Mn4Al4SiGe3 (I4mm)
functional: SevenNet-l3i5 (machine-learned potential)
mean atomic volume: 14.7 Å3/atom